Calculated properties

When the reaction Mo(CH2CHCH2)4(g) + (CH3)2NNH2(g) → Mo(s) + 11/3 CH3CHCH2(g) + CH3NCH2(g) + HCN(g) is calculated with r2SCAN+rVV10//rev-vdW-DF2 (remark: this method missed its lab check, putting depositions too far uphill), the electronic reaction energy ΔE_r is 0.10 eV, the thermodynamic driving force as ΔG of reaction at 200 °C, each gas at 1 bar is -3.67 eV, the thermodynamic driving force as ΔG of reaction at 300 °C, each gas at 1 bar is -4.39 eV and the thermodynamic driving force as ΔG of reaction at 400 °C, each gas at 1 bar is -5.10 eV.
We ran RPBE//rev-vdW-DF2 on the reaction CoCp(CO)2(g) + 2 SiH3CH3(g) → CoSi2(s) + 7/2 C2H2(g) + 2 CO(g) + 5 H2(g) (remark: this method missed its lab check, putting depositions too far uphill) and found that its electronic reaction energy ΔE_r is 8.96 eV, its thermodynamic driving force as ΔG of reaction at 200 °C, each gas at 1 bar is 3.37 eV, its thermodynamic driving force as ΔG of reaction at 300 °C, each gas at 1 bar is 2.39 eV and its thermodynamic driving force as ΔG of reaction at 400 °C, each gas at 1 bar is 1.39 eV.
We ran optB88-vdW//rev-vdW-DF2 on the reaction N2H4(g) → 2 H2(g) + N2(g) (remark: not checked against measurements) and found that its electronic reaction energy ΔE_r is -0.34 eV, its thermodynamic driving force as ΔG of reaction at 200 °C, each gas at 1 bar is -2.00 eV, its thermodynamic driving force as ΔG of reaction at 300 °C, each gas at 1 bar is -2.25 eV and its thermodynamic driving force as ΔG of reaction at 400 °C, each gas at 1 bar is -2.51 eV.
We ran optB88-vdW//rev-vdW-DF2 on the reaction Rh(cod)Cp(g) + 1/4 CH3OH(g) → Rh(s) + cod(g) + CpH(g) + 1/4 CO(g) (cod: 1,5-cyclooctadiene) (remark: this method missed its lab check, putting depositions too far uphill) and found that its electronic reaction energy ΔE_r is 0.54 eV, its thermodynamic driving force as ΔG of reaction at 200 °C, each gas at 1 bar is -0.42 eV, its thermodynamic driving force as ΔG of reaction at 300 °C, each gas at 1 bar is -0.61 eV and its thermodynamic driving force as ΔG of reaction at 400 °C, each gas at 1 bar is -0.79 eV.
We ran optB88-vdW//rev-vdW-DF2 on the reaction Ru(CH2CHCH2)2(cod)(g) + 39 O3(g) → Ru(s) + 14 CO2(g) + 39 O2(g) + 11 H2O(g) (cod: 1,5-cyclooctadiene) (remark: this method missed its lab check, putting depositions too far uphill) and found that its electronic reaction energy ΔE_r is -134.49 eV, its thermodynamic driving force as ΔG of reaction at 200 °C, each gas at 1 bar is -150.89 eV, its thermodynamic driving force as ΔG of reaction at 300 °C, each gas at 1 bar is -154.44 eV and its thermodynamic driving force as ΔG of reaction at 400 °C, each gas at 1 bar is -157.90 eV.
When the reaction Ir(cod)Cp(g) + 13 HCOOH(g) → Ir(s) + 26 CO(g) + 43/2 H2(g) (cod: 1,5-cyclooctadiene) is calculated with rev-vdW-DF2 (remark: this method missed its lab check, putting depositions too far uphill), the electronic reaction energy ΔE_r is 31.63 eV, the thermodynamic driving force as ΔG of reaction at 200 °C, each gas at 1 bar is 3.59 eV, the thermodynamic driving force as ΔG of reaction at 300 °C, each gas at 1 bar is -1.09 eV and the thermodynamic driving force as ΔG of reaction at 400 °C, each gas at 1 bar is -5.80 eV.
We ran optB88-vdW//rev-vdW-DF2 on the reaction 2 Al(CH3CH(CH2)CH3)3(g) + RhCp(CO)2(g) → RhAl(s) + AlCp(g) + 6 CH3C(CH2)CH3(g) + 2 CO(g) + 3 H2(g) (remark: this method missed its lab check, putting depositions too far uphill) and found that its electronic reaction energy ΔE_r is 4.18 eV, its thermodynamic driving force as ΔG of reaction at 200 °C, each gas at 1 bar is -3.03 eV, its thermodynamic driving force as ΔG of reaction at 300 °C, each gas at 1 bar is -4.32 eV and its thermodynamic driving force as ΔG of reaction at 400 °C, each gas at 1 bar is -5.61 eV.
We ran r2SCAN+rVV10//rev-vdW-DF2 on the reaction 6 Al(N(CH3)2)3(g) + 1/2 [ScBr3]2(g) → Al3Sc(s) + 3 AlBr(g) + 18 CH3NCH2(g) + 9 H2(g) (remark: this method missed its lab check, putting depositions too far uphill) and found that its electronic reaction energy ΔE_r is 34.43 eV, its thermodynamic driving force as ΔG of reaction at 200 °C, each gas at 1 bar is 14.24 eV, its thermodynamic driving force as ΔG of reaction at 300 °C, each gas at 1 bar is 10.71 eV and its thermodynamic driving force as ΔG of reaction at 400 °C, each gas at 1 bar is 7.18 eV.
We ran r2SCAN+rVV10//rev-vdW-DF2 on the reaction Ni(iPr-dad)2(g) + 2 SiH3N(CH3)2(g) → NiSi2(s) + iPr-dad(g) + CH3CHCH2(g) + 5/3 CH2CCH2(g) + 4 HCN(g) + 26/3 H2(g) (iPr-dad: 1,4-diisopropyl-1,4-diazabutadiene) (remark: this method missed its lab check, putting depositions too far uphill) and found that its electronic reaction energy ΔE_r is 12.56 eV, its thermodynamic driving force as ΔG of reaction at 200 °C, each gas at 1 bar is 1.53 eV, its thermodynamic driving force as ΔG of reaction at 300 °C, each gas at 1 bar is -0.37 eV and its thermodynamic driving force as ΔG of reaction at 400 °C, each gas at 1 bar is -2.28 eV.